Simulation summary

Compound  Space group  Case  Functional  Lattice strain perpendicular to the (0001) planes [%]
In3N6Sc2Y  #156  biaxially strained by +1% in the (0001) plane  GGA-PBEsol  -0.573
Fe3CdSn  R3m  +1.5% biaxial strain in the (0001) plane  GGA-PBE  -0.716
CuInO2  P3m1  -1.5% biaxial strain in the (0001) plane  GGA-PBE  1.692
GaInO7Zn4  #194  biaxially strained by +1.2% in the (0001) plane  GGA-PBE  -1.024
Al4As3B4N4P  #187  biaxially strained by +4.5% in the (0001) plane  PBE+D3(BJ)  -1.010
BGaP2  #160  biaxially strained by +1% in the (0001) plane  GGA-PBE  -0.325
GaAlN2  P3m1  +2.25% biaxial strain in the (0001) plane  GGA-PBE  -1.056
ε-InSe  #187  biaxially strained by -2% in the (0001) plane  PBE+D3(BJ)  1.462
WC-type CCr  -  biaxially strained by -2% in the (0001) plane  GGA-PBEsol  1.005
ordered Ge0.25Si0.75  #160  biaxially strained by +1.5% in the (0001) plane  GGA-PBEsol  -0.618
MgGeN2  R-3m  +1% biaxial strain in the (0001) plane  GGA-PBEsol  -0.247
AlGa2In2Sb5  #160  biaxially strained by -0.75% in the (0001) plane  GGA-PBE  0.395